{"compound": "polar orthorhombic (Pca21) Hf₀.₅Zr₀.₅O₂ with Mg on 3.12% of the cation sites and W on 3.12% of the cation sites", "system": "cell and ions relaxed to zero stress, single Hf₁₅Zr₁₅MgWO₆₄ SQS cell", "method": "PBEsol", "remark": "not checked against measurements", "mean high-frequency relative permittivity": 5.37}
{"compound": "4H-SiC(0001), with one H on each top Si atom", "system": "MoOCl4 adsorbed, 0.98 nm² cell, gas at 10 Pa", "method": "transition-state theory on r2SCAN+rVV10", "remark": "not checked against measurements; an electron probably moves on adsorption; on the hexagonally stacked one of this polytype's two terraces", "log10 of the equilibrium fractional coverage of the molecular (non-dissociated) precursor state at 250 °C, ignoring its reactions": -9.5}
{"compound": "clean Mo(110)", "system": "MoCl5 adsorbed on a full inhibitor layer of methanesulfonic acid (bound by MeSO3H → CH3SO3* + ½ H2; 5.9 per nm²), 1.54 nm² surface unit cell, gas-phase pressure of 10 Pa", "method": "transition-state theory on r2SCAN+rVV10", "remark": "not checked against measurements; each molecule is taken to wait as the bound ion; the adsorbed precursor is ionized, so this holds only at about one per cell; with estimated vibrations", "log10 of the equilibrium fractional coverage of the molecular (non-dissociated) precursor state at 400 °C, ignoring its reactions": -2.5}
{"compound": "diamond cubic Si", "space_group": "Fd-3m", "system": "Cu on Si's site, net spin 1 μB at charge 0 and 0 μB at charge -1", "method": "DD-r2SCAN", "remark": "the spin is unsure", "configuration coordinate displacement ΔQ for the 0/-1 transition [amu^½ Å]": 2.74, "max. atomic displacement, 0/-1 [Å]": 0.17}
{"compound": "the gas-phase protolysis SiH2Cl2 + CH3OH → SiHCl2OCH3 + H2", "method": "PW6B95-D3(BJ)//ωB97X-D3(BJ)", "heat of reaction ΔH at 298 K [kJ mol⁻¹]": -108.2}
{"compound": "aluminum–scandium co-doped tetragonal ZrO₂ (P42/nmc), on 3.12% and 3.12% of cation sites respectively, with 1.56% of O sites vacant as compensation", "system": "cell and ions relaxed to zero stress, single Zr₃₀AlScO₆₃ SQS cell", "method": "HSE06", "remark": "the same calculation in r2SCAN+rVV10 missed its lab check", "one third of the trace of the static dielectric tensor at fixed strain": 52.7, "lowest principal static dielectric constant at constant strain": 19.8, "intermediate principal low-frequency dielectric constant at constant strain, ionic plus electronic": 58.4, "largest principal low-frequency dielectric constant, clamped (fixed strain)": 79.8}
{"compound": "B in place of Al paired with O in place of N at the 180° domain wall on (10-10) in wurtzite AlN", "system": "the zigzag inversion boundary IDB*, charge +1, defect at (0.333, 0.667, 0) and (0.333, 0.667, -0.5) of the non-polar parent's cell, one defect per 93 Å² of wall", "method": "r2SCAN on r2SCAN+rVV10 geometries", "remark": "not checked against measurements; uncorrected for its images' field, which can attract the wall", "E_bind (defect–wall, positive when attractive) [eV]": 0.000, "magnitude of the energy change of the defect from one domain to the other [eV]": 0.633}
{"compound": "wurtzite-phase Al₀.₇₅Sc₀.₂₅N in which 4.17% of the anions are replaced by carbon and 4.17% by oxygen", "system": "cell and ions relaxed to zero stress, one Al₃₆Sc₁₂C₂N₄₄O₂ SQS cell, single ferroelectric domain", "method": "r²SCAN", "remark": "the same calculation in r2SCAN+rVV10 missed its lab check", "piezoelectric charge coefficient (d33) [pm/V]": 16.1, "piezoelectric charge coefficient (d31) [pm/V]": -5.7, "piezoelectric charge coefficient (d15) [pm/V]": -2.2, "effective thin-film piezoelectric constant d33,f, clamped in plane, along c [pm/V]": 10.13}